At the HSE06-D3(BJ)//r²SCAN+rVV10 level, MoCl5 adsorbed on a full inhibitor layer of benzotriazole (bound by benzotriazole + OH* → C6H4N3* + H2O; 3.6 per nm²), less one molecule per cell, on amorphous Al2O3 with 7.2 OH per nm² (1.11 nm² cell) (remark: not checked against measurements; one patch of a glass that a learned potential made; the slab has a lower form) shows an adsorption energy for molecular (undissociated) adsorption, negative if favorable of -1.54 eV.

At the r²SCAN+rVV10 level, (cyclopentadienyl)tris(dimethylamido)hafnium adsorbed on a full inhibitor layer of butyl(dimethylamino)dimethylsilane (bound by SiMe2(nBu)(NMe2) → SiC8H20N* + ½ H2; 1.3 per nm²) on clean Cu(111) surface (1.48 nm² supercell) (remark: not checked against measurements) shows an adsorption energy for molecular (undissociated) adsorption, negative if favorable of -0.94 eV.

According to optB88-vdW//r²SCAN+rVV10, MoOF4 adsorbed on a full inhibitor layer of (dimethylamino)trimethylsilane (bound by SiMe3(NMe2) → SiC5H14N* + ½ H2; 2.0 per nm²), less one molecule per cell, on bare W(110) (1.48 nm² cell) (remark: not checked against measurements) has an adsorption energy for molecular (undissociated) adsorption, negative if favorable of -4.22 eV.

According to r²SCAN+rVV10, HfCl4 adsorbed on a full inhibitor layer of thiophene (bound by thiophene → C4H4S*; 2.5 per nm²) on clean Ru(0001) surface (1.57 nm² supercell) (remark: not checked against measurements) has an adsorption energy for molecular (undissociated) adsorption, negative if favorable of -1.11 eV.

According to rev-vdW-DF2//r²SCAN+rVV10, HfCl4 adsorbed on a full inhibitor layer of butanethiol (bound by BuSH + OH* → C4H9S* + H2O; 3.3 per nm²), less one molecule per cell, on amorphous HfO2 surface with an OH density of 6.7 nm⁻² (1.19 nm² supercell) (remark: not checked against measurements; one patch of a glass that a learned potential made) has an adsorption energy for molecular (undissociated) adsorption, negative if favorable of -1.50 eV.

At the optB88-vdW//r²SCAN+rVV10 level, HfCl4 adsorbed on a full inhibitor layer of bis(dimethylamino)dimethylsilane (bound by SiMe2(NMe2)2 → SiC6H17N2* + ½ H2; 2.0 per nm²) on bare Mo(110) (1.54 nm² cell) (remark: not checked against measurements; it binds more strongly between the inhibitors) shows an adsorption energy for molecular (undissociated) adsorption, negative if favorable of -0.64 eV.

According to optB88-vdW//r²SCAN+rVV10, MoOCl4 adsorbed on a full inhibitor layer of (dimethylamino)trimethylsilane (bound by SiMe3(NMe2) + H* → SiC3H9* + C2H7N; 2.8 per nm²), less one molecule per cell, on amorphous SiO2 surface with an OH density of 4.1 nm⁻² (1.45 nm² supercell) (remark: not checked against measurements; one patch of a glass that a learned potential made; the slab has a lower form) has an adsorption energy for molecular (undissociated) adsorption, negative if favorable of -0.81 eV.

At the r²SCAN+rVV10 level, butyltrihydroxysilane adsorbed on bare (100) face of TiN (1.16 nm² supercell) (remark: not checked against measurements) shows an adsorption energy for molecular (undissociated) adsorption, negative if favorable of -2.17 eV.

At the rev-vdW-DF2//r²SCAN+rVV10 level, bis(tert-butylimido)bis(dimethylamido)molybdenum adsorbed on a full inhibitor layer of acetic acid (bound by AcOH + NH2* → C2H3O2* + NH3; 4.3 per nm²), less one molecule per cell, on a-Si3N4 surface bearing 4.3 NH2 groups and 4.3 NH groups per nm² (1.16 nm² supercell) (remark: not checked against measurements; one patch of a glass that a learned potential made; the slab has a lower form) shows an adsorption energy for molecular (undissociated) adsorption, negative if favorable of -0.84 eV.